Calculated properties

r2SCAN predicts that the (111) surface plane of Ni3Sb (Pm-3m) (4.2 Å film) has a specific surface energy of 1.22 J m⁻².